DFT results

A surface Si atom (bonded to O and 2 Si, and to Cl of the adsorbate; 1.5 Å below the adsorbate-free surface's top heavy atom) beside reacted Cl2 (split into 2 × Cl (on Si)) on Si(100)-(2×1), with one OH and one H on each dimer, and every OH on the same side of the row (coverage 0.85 per nm²) was studied in HSE06 ΔSCF on r2SCAN+rVV10 geometries (remark: other products may be lower), where its BE(Si 2p3/2) relative to E_vac of the surface prior to adsorption (single-line experimental calibration) equals 105.52 eV and its Si 2p3/2 chemical shift referenced to the substrate's own Si 2p3/2 line equals 1.84 eV. Within PBEsol ΔSCF on r2SCAN+rVV10 geometries, a surface Si atom (bonded to 3 O, and to S of the adsorbate; 1.4 Å below the adsorbate-free surface's top heavy atom) beside reacted atomic S (turned into HOS (with OH from the slab, on Si)) on hydroxylated α-cristobalite SiO₂(101) (single silanols, 4.9 OH/nm²) (surface concentration Γ = 0.61 nm⁻²) (remark: its lab check passed, but had no case like this; other products may be lower) is found to have a BE(Si 2p3/2) relative to E_vac of the surface prior to adsorption (single-line experimental calibration) of 108.06 eV and a Si 2p3/2 chemical shift referenced to the substrate's own Si 2p3/2 line of -0.34 eV.